Calculated properties

Calculations on S substituting for Se in rhombohedral Hf2Se3 (R-3) (8.33% S doping) with TM yield a density of states within about 0.4 eV of the Fermi level of 0.421 states/eV per atom.
With HISS, we obtain for tetragonal Ir2RhGa4 (I4/mmm) a density of states within about 0.4 eV of the Fermi level of 0.298 states/eV per atom.
With HSEsol, we obtain for a neutral native Te interstitial in rhombohedral Y8GeP3Te4 (R-3m) (32 atoms per supercell) a density of states within about 0.4 eV of the Fermi level of 0.283 states/eV per atom.
Calculations on Al substituting for Zn in trigonal Sc3Co2Zn3 (P31m) (1 in every 9 substituted) with HISS (remark: doubtful: it relaxed to a cell whose proportions differ from the given one's by over 8%) yield a density of states within about 0.4 eV of the Fermi level of 0.426 states/eV per atom.
With r2SCAN, we obtain for orthorhombic CaCr2B6 (Immm) a density of states within about 0.4 eV of the Fermi level of 0.416 states/eV per atom, a shear modulus (Hill average) of 170.4 GPa, a Young's modulus (Hill average) of 407.0 GPa, a Poisson's ratio (Hill average) of 0.195, a longitudinal speed of sound in a polycrystal of 10.31 km/s and a transverse speed of sound in a polycrystal of 6.350 km/s.
With WC, we obtain for a neutral W antisite on the Nb site (site 4 of 6) in orthorhombic Nb14WRh (Cmmm) (32 atoms per supercell) a density of states within about 0.4 eV of the Fermi level of 1.055 states/eV per atom.
With r2SCAN+D3(BJ), we obtain for Ag substituting for Ga in Ta2GaC MAX phase (1 in every 8 substituted) a density of states within about 0.4 eV of the Fermi level of 0.337 states/eV per atom.
Calculations on hexagonal YSi2 (P6/mmm) with AM05 yield a density of states within about 0.4 eV of the Fermi level of 0.521 states/eV per atom.
With vdW-DF2, we obtain for Cu substituting for Rh in cubic HfRhNi4 (F-43m) (1 in every 4 substituted) a density of states within about 0.4 eV of the Fermi level of 1.332 states/eV per atom.
With PBEsol, we obtain for a neutral Sr vacancy in SrY2Al9 (R-3m) (48-atom cell) a density of states within about 0.4 eV of the Fermi level of 0.441 states/eV per atom.
With HSE06, we obtain for a neutral Nb vacancy in HfTaNb (P3m1) (27-atom cell) a density of states within about 0.4 eV of the Fermi level of 0.943 states/eV per atom.
With vdW-DF3-opt2, we obtain for HfTi3P2 (I4mm) a density of states within about 0.4 eV of the Fermi level of 0.619 states/eV per atom.
Calculations on monoclinic Hf5C4N (C2/m) with HSE06 yield a density of states within about 0.4 eV of the Fermi level of 0.122 states/eV per atom.
Calculations on As substituting for Ge (5-fold site) in orthorhombic Ca2Ir4InGe3 (C222) (1 in every 9 substituted) with r2SCAN yield a density of states within about 0.4 eV of the Fermi level of 0.373 states/eV per atom.
Calculations on Si substituting for Al in TiRhCuAl (F-43m) (1 in 8) with OFR2 yield a density of states within about 0.4 eV of the Fermi level of 0.646 states/eV per atom.
Calculations on orthorhombic CrMnO2F2 (Cmmm) with BEEF-vdW yield a density of states within about 0.4 eV of the Fermi level of 0.247 states/eV per atom, a spin polarisation near the Fermi level of 98.30 % and a largest spin moment on one atom of 3.798 μB.
Calculations on monoclinic Sn2ReWS6Se2 (Cm) with rev-vdW-DF2 yield a density of states within about 0.4 eV of the Fermi level of 0.357 states/eV per atom and an energy of mixing from SnWS3Se and SnReS3Se in the C2/m structure of -1.197 meV/atom.
Calculations on Lu substituting for Sc in tetragonal Ca2ScPd3As4 (P-4m2) (1 in every 4 substituted) with BEEF-vdW yield a density of states within about 0.4 eV of the Fermi level of 0.373 states/eV per atom.
With optB88-vdW, we obtain for TaW3S4Se4 (Pm) a density of states within about 0.4 eV of the Fermi level of 0.286 states/eV per atom.
With PBEsol, we obtain for Bi substituting for Sc (next to 3 Sb, 2 Sc and 3 Te) in Sc10Sb3Te3 (P-62m) (1 in 20) a density of states within about 0.4 eV of the Fermi level of 0.795 states/eV per atom.
Calculations on tetragonal Ru2CuO6 (P4_2/mnm) with r2SCAN yield a density of states within about 0.4 eV of the Fermi level of 0.571 states/eV per atom.
Calculations on monoclinic PtPdF5 (C2/c) with AM05 yield a density of states within about 0.4 eV of the Fermi level of 0.497 states/eV per atom.
With HISS, we obtain for a neutral Zr vacancy defect in cubic ZrTaCo4 (F-43m) (24 atoms per supercell) a density of states within about 0.4 eV of the Fermi level of 0.488 states/eV per atom, a spin polarisation near the Fermi level of 5.51 %, a net spin moment of the cell of 24.12 μB and a largest spin moment on one atom of 2.141 μB.
With MS0, we obtain for Sb substituting for Ge in cubic Zr4Co7Ge6 (Im-3m) (1 in every 12 substituted) a density of states within about 0.4 eV of the Fermi level of 0.591 states/eV per atom.
With r2SCAN, we obtain for a neutral Ga vacancy defect in tetragonal YMn2Ga2C (P4/mmm) (24 atoms per supercell) a density of states within about 0.4 eV of the Fermi level of 0.424 states/eV per atom, a spin polarisation near the Fermi level of 11.63 %, a net spin moment of the cell of 22.56 μB and a largest spin moment on one atom of 2.981 μB.
Calculations on orthorhombic Sc3As2 (Pnma) with r2SCAN yield a density of states within about 0.4 eV of the Fermi level of 0.724 states/eV per atom.
Calculations on Zn substituting for Si in SrAl3Si (I4mm) (1 in 5) with PBEsol yield a density of states within about 0.4 eV of the Fermi level of 0.367 states/eV per atom.
Calculations on In substituting for Mo in trigonal MoP (P3m1) (1 in every 18 substituted) with r2SCAN yield a density of states within about 0.4 eV of the Fermi level of 0.373 states/eV per atom.
Calculations on a neutral Cu vacancy defect in orthorhombic WMo3Cu2Al10 (Cmmm) (32 atoms per supercell) with r2SCAN yield a density of states within about 0.4 eV of the Fermi level of 0.151 states/eV per atom.
Calculations on tetragonal Ta8BP3 (P422) with SCAN+rVV10 yield a density of states within about 0.4 eV of the Fermi level of 0.496 states/eV per atom.
With LDA, we obtain for CrB-type SrGe (Cmcm) a density of states within about 0.4 eV of the Fermi level of 0.390 states/eV per atom.
Calculations on Ag substituting for Ir in tetragonal MnIrPt2 (P4/mmm) (1 in every 8 substituted) with HSE06 yield a density of states within about 0.4 eV of the Fermi level of 0.537 states/eV per atom, a spin polarisation near the Fermi level of 1.09 %, a net spin moment of the cell of 0.933 μB and a largest spin moment on one atom of 4.347 μB.